Within r²SCAN+rVV10, one Co atom on free-standing graphene with a single C vacancy whose 3 rim atoms are replaced by N (where it lands, in a periodic sheet of 71 atoms) is found to have a work function (on the atom's side) of 3.71 eV. Within r²SCAN+rVV10 with PBEsol's Born charges and ε∞, the RP-type layered perovskite Sr₅Ti₄O₁₃ ((001) film at +0.5% biaxial strain, space group Ccc2, the ideal Ruddlesden-Popper cell's axes a ≤ b, single domain at 0 K and fixed strain) (remark: this method missed its lab check; functionals disagree on whether it's polar; the cell is polar, so this may be a frozen ferroelectric's response; its symmetry isn't settled) is found to have a mean static permittivity of 468, a static permittivity normal to the film of 45.0, a static permittivity along a of 680, a static permittivity along b of 680 and a static permittivity along c of 45.0. Within scalar-relativistic MP2, a two-atom system of uncharged Ca and Zr in free space (lowest-lying state found, measured from the free-atom dissociation limit) (remark: not checked against measurements) is found to have an interaction energy (0.4 Å apart) of 2720.0 eV, an interaction energy (0.45 Å apart) of 1935.5 eV, an interaction energy (0.5 Å apart) of 1424.3 eV, an interaction energy (0.6 Å apart) of 830.3 eV, an interaction energy (0.7 Å apart) of 510.4 eV and an interaction energy (0.8 Å apart) of 320.7 eV. Within PBE0-D3(BJ)//ωB97X-D3(BJ), the gas-phase dissociative ionization e⁻ + GaEtCl2 → GaCl2 + C2H5⁺ + 2 e⁻ (remark: not checked against measurements) is found to have a thermochemical threshold energy at 0 K of 11.08 eV. an antipolar Pbca HfO₂ (011) slab in vacuum (8 cation layers) (hkl in the 10.0 × 5.2 × 5.0 Å cell setting, 3 H₂O/72 Å² adsorbed on each face) was studied in one-shot HSE06 on r²SCAN+rVV10 orbitals and geometries (remark: not checked against measurements; sensitive to the arrangement of H; the k-mesh can miss a band edge), where its electron affinity (from the bulk band edge, mean of both faces) equals 1.58 eV. A vacant O site complexed with H at an interstitial site in sinoite (Si₂N₂O) (charge -2, spin 1/2, about C1 symmetry, nucleus: Si with 1 O at 1.64 Å and 3 N at 1.70 to 1.74 Å, 4.66 Å from the atom with the most spin) was studied in DD-PBE0 on HSE06 geometries, where its net spin on the atom (in its Voronoi cell) equals 0.013 electrons. an adlayer of CH3O on Al/Ni-terminated NiAl(110) (0.94 nm² cell) was studied in r²SCAN+rVV10//rev-vdW-DF2 (remark: not checked against measurements; the surface itself rearranges; at best metastable in rev-vdW-DF2), where its mean formation energy per adsorbate (11.7 per nm², against CH4(g), H2O(g) and H2(g)) equals 0.69 eV. A Cu dopant on an Al site in α-Al₂O₃ (R-3c, #167) (charge +1, spin 1/2, about C1 symmetry, nucleus: O with 1 Cu at 1.86 Å and 3 Al at 1.90 to 2.05 Å, 1.86 Å from the atom with the most spin) was studied in r²SCAN on HSE06 geometries (remark: in a test radical the isotropic part was over 25% off the all-electron value), where its isotropic ¹⁷O hyperfine coupling a equals -4.86 MHz and its axial ¹⁷O hyperfine coupling b (A∥ = a + 2b) equals 3.91 MHz. Within RPBE ΔSCF on r²SCAN+rVV10 geometries, a surface Ti atom (bonded to H and 7 Si, and to N and Si of the adsorbate; 0.1 Å above the adsorbate-free surface's top heavy atom) beside reacted trisilylamine (split into H8NSi3 (on Si and Ti) and H (on Si and Ti)) on bare, unpassivated (001) surface of the C54 polymorph of TiSi₂ (surface coverage 0.64 nm⁻²) (remark: its lab check passed, but had no case like this; the thin slab distorts; the surface is metastable, as it has a lower form; its calibration, in a metal, may not carry over; other products may be lower) is found to have a core-level Ti 2p3/2 binding energy (from the Fermi level, calibrated to one measured line) of 453.98 eV. the elementary step SiFI₃* + * → SiI₃* + F* on NiSi₂(111) with Si termination was studied in harmonic transition-state theory on rev-vdW-DF2 (remark: this method missed its lab check on barriers; the path may rise further; only an estimate, as no saddle converged), where its log10 of the forward rate constant in s⁻¹ (200 °C) equals 9.1, its log10 of the forward rate constant in s⁻¹ (300 °C) equals 9.7, its log10 of the forward rate constant in s⁻¹ (400 °C) equals 10.1, its log10 of the backward rate constant in s⁻¹ (300 °C, per site at unit coverages) equals -0.1 and its log10 of the reaction probability per collision from the gas (300 °C) equals -2.2. Off-center substitutional F on the Al site in Al (Fm-3m, #225) (supercell size: 108 sites) was studied in r2SCAN meta-GGA, where its Bader charge of F equals -1.05 e, its shortest F-Al distance equals 1.95 Å, its displacement of F off the lattice site equals 1.54 Å, its coordination number of F equals 3, its relaxation volume equals 2.5 Å³ and its lowest principal value of the elastic dipole tensor equals -1.5 eV. Within r2SCAN meta-GGA, an In atom (bonded to 5 O; 2.56 Å from the defect) at an O vacancy holding one H (charge +1; as H on metal; the missing O was bonded to 2 In, 1 Ga and 1 Zn; nearest metals Ga at 1.7 Å, In at 2.1 Å, In at 2.6 Å, Zn at 2.6 Å and Ga at 3.7 Å) in a-In–Ga–Zn–O with cation ratio In:Ga:Zn = 1:3:2 (remark: such values missed their lab check, which had only other elements; a learned potential made the glass) is found to have a quadrupole coupling C_Q of ¹¹⁵In of 431 MHz and a field-gradient asymmetry η of 0.72. D8m V₅Si₃ (at the r2SCAN equilibrium geometry) was studied in r²SCAN + Boltzmann transport with a constant mean free path (remark: not checked against measurements), where its transverse orbital magnetoresistance Δρ/ρ (averaged over three axes, with field times mean free path at 100 T nm) equals 4.8 %, its transverse orbital magnetoresistance Δρ/ρ (averaged over three axes, with field times mean free path at 1000 T nm) equals 87 %, its longitudinal orbital magnetoresistance Δρ/ρ (averaged over three axes, with field times mean free path at 100 T nm) equals 2.0 % and its longitudinal orbital magnetoresistance Δρ/ρ (averaged over three axes, with field times mean free path at 1000 T nm) equals 28 %. Within PBE0-D3(BJ), gaseous Cu(MeCp)2 is found to have a shortest Cu-C distance (centre to ligand) of 2.030 Å, a longest Cu-C distance (centre to ligand) of 3.033 Å, an intrinsic atomic orbital charge on the central Cu of 1.05 e and a Bader charge on the central Cu of 0.67 e. A Ga atom (neighbours O at 1.84, 1.88, 1.89, 2.00 and 2.24 Å; nearest metal Ga at 2.92 Å; 2.05 Å from the defect) at an O vacancy (charge +1; the missing O was bonded to 2 In and 2 Ga; nearest metals Ga at 2.1 Å, In at 2.2 Å, In at 2.2 Å, Ga at 2.6 Å and Ga at 3.1 Å) in amorphous In-Ga mixed oxide with a molar In-to-Ga ratio of 1:5 was studied in HSE06 on r²SCAN geometries (remark: not checked against measurements; a learned potential made the glass; this method's Ga and In couplings were 30 to 70% too small in two measured radicals; the isotropic part lacks core polarization; this form is never the stable one in HSE06), where its isotropic ⁶⁹Ga hyperfine coupling equals 95.0 MHz, its principal ⁶⁹Ga hyperfine value (smallest in size) equals 87.0 MHz, its principal ⁶⁹Ga hyperfine value (middle in size) equals 89.0 MHz and its principal ⁶⁹Ga hyperfine value (largest in size) equals 109 MHz. SiH2(NMe2)2 adsorbed on bare TiN(100) (undissociated, 0.86 molecules/nm²) was studied in r²SCAN+rVV10 (remark: this method missed its lab check), where its adsorption energy (negative if bound) equals -2.55 eV. Within optB88-vdW//r²SCAN+rVV10, the reaction [C5H9O2]* + MoCl5 → Cl* + [C5H9O2]MoCl4 at a full inhibitor layer of pivalic acid (bound by tBuCOOH + OH* → C5H9O2* + H2O; 2.8 per nm²) on amorphous SiO₂ with 4.1 OH/nm² (1.45 nm² of surface per supercell) (remark: not checked against measurements; one patch of a glass that a learned potential made; the slab has a lower form) is found to have a reaction energy (from the separated reactants to the adsorbed products) of -1.04 eV and a reaction energy (from the separated reactants to the separated products) of -0.01 eV. An As substitutional complexed with C at an interstitial site in diamond cubic Si (Fd-3m, #227) (ground-state structure at each charge state q) was studied in DD-r²SCAN, where its lowest principal value of the elastic dipole (positive if it expands the crystal) (charge +1, Fermi level at the valence band top) equals -4.1 eV, its middle principal value of the elastic dipole (positive if it expands the crystal) (charge +1, Fermi level at the valence band top) equals 5.8 eV and its highest principal value of the elastic dipole (positive if it expands the crystal) (charge +1, Fermi level at the valence band top) equals 16.9 eV. A neutral Pb atom on Si's site in Cl-terminated Si(001)-(2×1) (slab model with a 2.36 nm² lateral cell) was studied in ωB97M-V//r²SCAN+rVV10 (remark: r2SCAN+rVV10 missed its lab check), where its segregation energy from the ninth atomic layer to the top atomic layer (negative if favourable) equals 0.12 eV, its segregation energy from the ninth atomic layer to the second atomic layer (negative if favourable) equals -0.18 eV, its segregation energy from the ninth atomic layer to the third atomic layer (between the dimer rows) (negative if favourable) equals -0.27 eV, its segregation energy from the ninth atomic layer to the third atomic layer (under a dimer row) (negative if favourable) equals 0.05 eV, its segregation energy from the ninth atomic layer to the fourth atomic layer (between the dimer rows) (negative if favourable) equals -0.23 eV and its segregation energy from the ninth atomic layer to the fourth atomic layer (under a dimer row) (negative if favourable) equals 0.16 eV. the gas-phase dissociation WMe → W + CH3 was studied in CCSD(T)//ωB97X-D3(BJ) (remark: not checked against measurements; a ground state's spin is unsure), where its bond dissociation energy at 0 K equals 2.59 eV. A Ga atom (neighbours O at 1.82, 1.84, 1.84 and 1.90 Å; H at 2.16 Å; nearest metal Ga at 2.93 Å; 2.16 Å from the defect) at interstitial H (charge 0; as H on metal; nearest metals Zn at 1.9 Å, Ga at 2.2 Å, Ga at 2.8 Å, Ga at 2.9 Å and Ga at 3.0 Å) in amorphous Ga-Zn oxide (Ga:Zn = 5:1) was studied in LAK on r²SCAN geometries (remark: a learned potential made the glass; the isotropic part lacks core polarization; this form is never the stable one in HSE06), where its isotropic ⁶⁹Ga hyperfine coupling equals -101 MHz, its principal ⁶⁹Ga hyperfine value (smallest in size) equals -89.0 MHz, its principal ⁶⁹Ga hyperfine value (middle in size) equals -106 MHz and its principal ⁶⁹Ga hyperfine value (largest in size) equals -107 MHz. Within ωB97M-V//ωB97X-D3(BJ), the gas-phase dissociative ionization e⁻ + GeMe2(NMe2) → GeMe(NMe2) + CH3⁺ + 2 e⁻ (remark: not checked against measurements) is found to have a thermochemical threshold energy at 0 K of 11.17 eV. Within r²SCAN-D4//ωB97X-D3(BJ), the gas-phase dissociative ionization e⁻ + WF4(NH2) → WF3(NH2) + F⁺ + 2 e⁻ (remark: not checked against measurements) is found to have a thermochemical threshold energy at 0 K of 23.05 eV. the reaction TaCp(CO)* → Ta(Cp)* + CO* on Si-terminated TaSi2(10-12) was studied in rev-vdW-DF2, where its Ta-C distance in the transition state (breaking bond) equals 2.34 Å, its magnitude of the transition state's imaginary frequency (rigid slab) equals 153 cm-1, its net Bader charge on the adsorbate in the transition state equals 0.03 e and its zero-point correction to the forward barrier equals -0.02 eV. Within ωB97M-V//ωB97X-D3(BJ), the dissociative (e,2e) reaction of gas-phase BH₂(NCO) leading to neutral BH(NCO) and the H⁺ ion (remark: not checked against measurements) is found to have a thermochemical threshold energy at 0 K of 17.84 eV. the reaction 2 Ni(tmeda)Cl2(g) + 4/3 SiH2I2(g) → Ni2Si(s) + 2 tmeda(g) + 1/3 SiCl4(g) + 4/3 I2(g) + 8/3 HCl(g) (tmeda: tetramethylethylenediamine) was studied in RPBE//rev-vdW-DF2 (remark: this method missed its lab check, putting depositions too far uphill), where its electronic reaction energy equals -0.10 eV, its reaction free energy with each gas at 1 bar (200 °C) equals -2.50 eV, its reaction free energy with each gas at 1 bar (300 °C) equals -2.94 eV and its reaction free energy with each gas at 1 bar (400 °C) equals -3.39 eV. Within r2SCAN meta-GGA, an O atom (bonded to 2 In and 2 Zn; 2.84 Å from the defect) at an O vacancy holding one H (charge +1; as H on metal; the missing O was bonded to 1 In and 3 Zn; nearest metals Zn at 1.9 Å, In at 1.9 Å, Zn at 2.0 Å, Zn at 3.1 Å and Zn at 3.2 Å) in amorphous InGaZnO4 of low density (4.75 g/cm³) (remark: such values missed their lab check; a learned potential made the glass) is found to have a quadrupole coupling C_Q of ¹⁷O of -2.46 MHz and a field-gradient asymmetry η of 0.86. Within PBEsol ΔSCF on r²SCAN+rVV10 geometries, a Cl atom (bonded to B, and to Ir of the surface; one of 2 alike) of intact adsorbed BCl3 on Ir(111), with a quarter layer of O in fcc hollows (2×2) (coverage 0.98 per nm²) (remark: not checked against measurements; partly dissociated, with a bond stretched by over 18%; a bond of the surface opens) is found to have a core-level Cl 2p3/2 binding-energy shift (relative to Cl bonded to B in gaseous BCl3, after adding the adsorbate-free surface's work function) of -2.93 eV. a freestanding (111)-oriented ZrO₂ thin film 5 cation layers thick, cut from the ferroelectric orthorhombic Pca2_1 phase (c-axis polarization, 3 HCl added to each side of the slab, in-plane cell area 46 Å²) was studied in PBEsol on r²SCAN+rVV10 geometries (remark: not checked against measurements), where its energy of the crystal that it was cut from relative to the bulk monoclinic (P21/c) phase equals 52.3 meV per cation. Within r²SCAN+rVV10, an M-phase (P21/c) Hf₀.₅Zr₀.₅O₂ (100) film with 6 layers of metal ions and vacuum on both sides (layered Hf/Zr ordering, 4 adsorbed H₂O per face, 27 Å² surface cell) (remark: the same calculation in HSE06 missed its lab check; some molecules are loosely bound and turn easily; sensitive to the arrangement of H; the k-mesh can miss a band edge) is found to have an ionisation energy (from the bulk band edge, face with the higher vacuum level) of 7.76 eV and an ionisation energy (from the bulk band edge, face with the lower vacuum level) of 7.68 eV. Within LC-ωPBE-D3(BJ)/SMD//B3LYP-D4, the formation of Si(OH)(OCH₃)(OSiH₃)₂ and SiH₃(OH) from Si(OCH₃)(OSiH₃)₃ and H₂O in aqueous solution (in pure water, 1 M undissociated molecules, continuum solvation only) (remark: checked against only a few measurements) is found to have a Gibbs energy of reaction at 25 °C of 8.7 kJ/mol. B19 WIr (r2SCAN-optimized geometry with lattice parameters b < a < c) was studied in GGA-PBEsol, where its mean Fermi velocity equals 6.66 ×10⁵ m/s.